Task: estimate the vdW-DF2 result for NaBiRu2O6 [P4/mmm].
Answer: density of states within about 0.2 eV of the Fermi level 0.628 states/eV per atom

Q: What does PBEsol give for TiNbAl6 [C2/m]?
A: The density of states within about 0.2 eV of the Fermi level is 0.335 states/eV per atom.

Task: estimate the PBE result for NbRh [Pmma] (+3% shear strain between [010] and [100]).
Answer: density of states within about 0.2 eV of the Fermi level 1.023 states/eV per atom and mean Fermi velocity 3.951 10⁵ m/s

Task: estimate the revPBE result for SrAg₂Si₂ [I4/mmm] (+2% biaxial strain in the (001) plane).
Answer: density of states within about 0.2 eV of the Fermi level 0.331 states/eV per atom and mean in-plane stress, positive in tension 1.917 GPa

Q: What does PBE give for V₆CN₂ [P312] (on the lattice of Ta6CN2)?
A: The density of states within about 0.2 eV of the Fermi level is 0.776 states/eV per atom.

Q: What does LDA give for PbHg2SSe2 [P-3m1]?
A: The density of states within about 0.2 eV of the Fermi level is 0.180 states/eV per atom.

Q: What does PBE give for ZrTi2N3 [Immm]?
A: The density of states within about 0.2 eV of the Fermi level is 0.425 states/eV per atom.

Q: What does MS2 give for HfNi2Si2 [I4/mmm]?
A: The density of states within about 0.2 eV of the Fermi level is 0.517 states/eV per atom.